Calculated properties

Crystal & Symmetry & Method & Surface energy [J m-2] \\
\hline
hafnium dioxide(100) surface & #62 & r²SCAN & 1.09 \\
PbSnGe$_{2}$Te$_{4}$(01-15) surface & #160 & r²SCAN & 0.26 \\